Compound; Symmetry; Case; Method; Remark; Result; lab value
rhombohedral PtZnGa2Al2; R3m; -; GGA-PBEsol; -; volume 17 Å³/atom; -
orthorhombic HfTiN; Pmn21; (100) surface, 6.3 Å film; PET-OMAD-S (machine-learned potential); -; surface energy 2.4 J/m2; -
CaH2O2; -; V_Ca[0] defect in a sheet, 35-atom cell; r²SCAN; -; "calculated widest gap near the Fermi level 4.485 eV; calculated gap between filled and empty levels 0.000 eV"; -
tetragonal Lu2CaS4; I41/amd; In_Ca defect, 1 in 4; GGA-PBE; doubtful; "net spin moment of the cell 0.108 μB; largest spin moment on one atom 0.029 μB"; -
monoclinic K2Na2H4SeS3; Cm; -; PET-OMat-S+D3(BJ) (machine-learned potential); -; "transverse speed of sound in a polycrystal 1.671 km/s; elastic Debye temperature 206.1 K"; -
wurtzite AlSb; -; (11-20) surface, 8.8 Å film; HSE06@PBE; -; calculated smallest direct gap 1.905 eV; bulk AlSb (zincblende, F-43m): smallest direct gap 2.3 eV (0 K, at zone centre)
HfPtSi; Pnma; Au substituting for Pt, 12.5% Au; GGA-PBEsol; -; "lattice constant a 6.534 Å; lattice constant b 3.879 Å; lattice constant c 7.516 Å; mean distance from the doped site to its 4 nearest neighbours 2.537 Å; change in volume per atom 0.603 %"; -
D03 Mg3La; -; Zr_La defect, 1 in 8; r²SCAN; doubtful; density of states within about 0.4 eV of the Fermi level 0.457 states/eV per atom; -